{"formula": "NH4Br", "sg": "P-43m", "xc": "derived from diffusion Monte Carlo on cohesion (with LDA's fixed nodes, against r2SCAN+rVV10)", "cohesive-energy reduction from diffusion quantum Monte Carlo [eV/atom]": -0.02}
{"formula": "S (elemental sulfur)", "sg": "#148", "xc": "derived from diffusion Monte Carlo on cohesion (with LDA's fixed nodes, against r2SCAN+rVV10)", "cohesive-energy reduction from diffusion quantum Monte Carlo [eV/atom]": 0.21}